Calculated properties

Q: What does AM05 give for the (11-20) surface of Cd3HgS2Te2 (P3m1) (8.7 Å film) (remark: doubtful: it includes the strain energy of another functional's geometry)?
A: The specific surface energy is 0.15 J m-2.

Q: What does HSE06 hybrid DFT give for the NbRh<sub>5</sub> (100) surface (Cmmm, No. 65) (7.7 Å film) (remark: doubtful: it includes the strain energy of another functional's geometry)?
A: The specific surface energy is 2.87 J m-2.

Task: estimate the vdW-DF2 result for the In<sub>3</sub>Al<sub>2</sub>P<sub>3</sub>Sb<sub>2</sub> (010) surface (Cm, No. 8) (4.2 Å film) (remark: doubtful: it includes the strain energy of another functional's geometry).
Answer: specific surface energy 0.40 J m-2

Q: What does HSE06 hybrid DFT give for Ag<sub>4</sub>Pt<sub>5</sub> (I4/mmm, No. 139)?
A: The calculated VBM–CBM gap is 0.00 eV.

Task: estimate the HSEsol result for the GaAl<sub>2</sub>AsSb<sub>2</sub> (010) surface (Cm, No. 8) (8.5 Å film).
Answer: CBM depth below vacuum 3.96 eV

Task: estimate the DFT-LDA result for a neutral vacancy on the yttrium sublattice in Sr<sub>3</sub>Mg<sub>4</sub>Y (P4/mmm, No. 123) (32-atom cell).
Answer: near-Fermi-level density of states (DOS, window half-width ≈ 0.4 eV) 0.913 states/eV per atom

Q: What does DFT-LDA give for the IrIn (010) surface (C2/m, No. 12) (8.9 Å film) (remark: doubtful: it includes the strain energy of another functional's geometry)?
A: The specific surface energy is 1.67 J m-2.

Task: estimate the DFT (PBEsol) result for Sc<sub>3</sub>AgIn<sub>2</sub> (P4/mmm, No. 123).
Answer: elastic stiffness coefficient c<sub>33</sub> 97.61 GPa, elastic stiffness coefficient c<sub>44</sub> 60.35 GPa, Poisson's ratio (Hill) 0.313, polycrystalline longitudinal sound velocity 4.455 km/s, polycrystalline shear wave velocity 2.325 km/s and Debye temperature from elastic constants 281.0 K